Simulation summary

r2SCAN+rVV10 predicts that a single Ir adatom on Ir(111) under 3% biaxial compressive strain has a distance to the nearest Ir atom (at its lowest site) of 2.47 Å, a height above the clean surface's outermost atom (at its lowest site) of 2.01 Å, a Bader charge (at its lowest site) of -0.04 e, a magnitude of its Hirshfeld spin moment (at its lowest site) of 0.50 μB and an energy in the hcp hollow less that in the fcc hollow of 0.084 eV.